First-principles data

the Nb$_3$Ru (010) surface in No. 71 (9.0 Å thin film) was studied in r2SCAN+SOC, where its WF equals 4.44 eV.
Within PBEsol, the Zr$_2$Sn (100) surface in No. 129 (6.1 Å thin film) is found to have a WF of 3.62 eV.
Within PBEsol, the (0001) surface of Ti3Nb2Al2 in R-3m (13.3 Å film) is found to have a WF of 3.24 eV.
Within HSE06, the HfFePtAl (110) surface in No. 216 (10.9 Å thin film) (remark: doubtful) is found to have a WF of 4.62 eV.
The (100) surface of Mg3Rh2Zn4 in C2/m (4.2 Å film) was studied in HSE12s, where its WF equals 3.95 eV.
Within HSE06, the LaPdCuGa (11-20) surface in No. 160 (6.5 Å thin film) is found to have a WF of 3.42 eV.
Within HSEsol, a neutral sulfur vacancy defect (v$_{S}$) (site 1 of 3) in a sheet of FeNb$_2$S$_6$ (27 atoms/cell) (remark: doubtful: this k-mesh is coarse for a metal) is found to have a WF of 5.46 eV.
the Hf$_3$NbC$_2$Si$_2$ (11-20) surface in No. 156 (4.8 Å thin film) was studied in HSE06, where its WF equals 3.29 eV.
Within HSE06, the IrPtGe$_4$ (110) surface in No. 141 (6.3 Å thin film) is found to have a WF of 4.71 eV.
the IrSbAs (110) surface in No. 14 (8.5 Å thin film) was studied in TASK, where its WF equals 4.45 eV.
The (100) surface of SrPtAuSn2 in P4/nmm (9.4 Å film) was studied in r2SCAN+rVV10, where its WF equals 4.06 eV.
Within GAM, the CuGaAl (100) surface in No. 129 (10.2 Å thin film) (remark: doubtful) is found to have a WF of 4.31 eV.
the LiMgPdSn (110) surface in No. 216 (9.1 Å thin film) was studied in r2SCAN, where its WF equals 3.61 eV.
the Ru$_4$RhAl$_5$ (110) surface in No. 123 (8.4 Å thin film) was studied in PBEsol, where its WF equals 4.81 eV.
A (101) film of Ca4PtAu (about 12 Å thick ({111} on the underlying cubic axes)) was studied in HSEsol+SOC, where its WF equals 2.77 eV.
the SrPtCuAs$_2$ (100) surface in No. 129 (6.5 Å thin film) was studied in r2SCAN, where its WF equals 4.10 eV.
The (100) surface of Ca2Cu3O5 in Cmmm (3.8 Å film) was studied in r2SCAN, where its WF equals 4.64 eV.
the LaRhNiSnAs (100) surface in No. 129 (12.8 Å thin film) was studied in r2SCAN, where its WF equals 3.89 eV.
the AgInBi (001) surface in No. 71 (5.9 Å thin film) was studied in HSE06, where its WF equals 4.17 eV.
the manganese disilicide (001) surface in No. 139 (3.7 Å thin film) was studied in HISS (remark: doubtful), where its WF equals 4.94 eV.
Within PBEsol, the Pt$_4$Cu$_5$ (100) surface in No. 139 (7.9 Å thin film) is found to have a WF of 4.96 eV.
the SnGe (0001) surface in No. 194 (H-passivated thin film, t = 21.2 Å) was studied in TM (remark: doubtful), where its WF equals 4.38 eV.
A (10-10)-oriented slab of YNi$_2$Ge (~10 Å thick, indexed on the ordered crystal's axes) was studied in HSE06, where its WF equals 3.35 eV.
Within r2SCAN, the Fe$_8$N (101) surface in No. 139 (12.4 Å thin film) is found to have a WF of 4.70 eV.
Within vdW-DF-cx, the IrCo$_5$Al$_6$ (010) surface in No. 65 (6.1 Å thin film) is found to have a WF of 4.75 eV.
Within r2SCAN+D3(BJ)-ATM, the Mg$_4$GaSn$_5$ (110) surface in No. 123 (4.7 Å thin film) is found to have a WF of 4.20 eV.
the Co$_2$Pd$_3$Ni$_2$ (11-20) surface in No. 160 (3.9 Å thin film) was studied in r2SCAN, where its WF equals 4.50 eV.
The (11-20) surface of hcp Ni in P63/mmc (3.7 Å film) was studied in PBEsol, where its WF equals 4.56 eV. Measurements on Ni (fcc, Fm-3m) find a work function of 5.15 eV.
the NiCuSn$_6$ (11-20) surface in No. 148 (9.3 Å thin film) was studied in MGGAC, where its WF equals 4.57 eV.
the Mg$_3$La$_3$AuIn$_2$ (10-10) surface in No. 189 (19.9 Å thin film) was studied in HSE06, where its WF equals 2.92 eV.
the Ta$_4$Mo$_5$ (110) surface in No. 139 (6.8 Å thin film) was studied in MS0, where its WF equals 4.68 eV.
the Hf$_4$SbAs$_2$P (11-20) surface in No. 187 (5.6 Å thin film) was studied in PBEsol, where its WF equals 4.19 eV.